DFT-LDA gives an antiparallel bilayer of GaSe-type AlS on H-MoTe2 midway between AbA BaaB and AbA CbbC stacking (site letters run upward, cations lowercase and anions uppercase, layers constrained to equal in-plane lattice constants) (remark: not checked against measurements) an energy relative to AbA BaaB stacking of 23.11 meV per unit cell, an interlayer distance between facing atomic planes of 3.399 Å and an electrostatic potential jump from the vacuum below to the vacuum above of 43.6 mV.